Q: What does r2SCAN with HSE06 band edges give for Co_{Mo} in MoTeO6 in R-3, rhombohedral (remark: further charges may be stable)?
A: The unpaired electrons (charge -1) is 2 and the unpaired electrons (charge -2) is 1.

Task: estimate the r2SCAN with HSE06 band edges result for F_{O} in monoclinic ZrO2 (Wyck. 4e, frac. coords [0.43, 0.17, 0.66]) (remark: further charges may be stable).
Answer: unpaired electrons (charge +1) 0.00 and unpaired electrons (charge 0) 1